Calculated properties

crystal & symmetry & method & volume [A^3/atom] \\
\hline
WGe2 (tungsten digermanide) & Fddd, #70 & CHGNet 0.3.0 (machine-learned potential) & 15.5 \\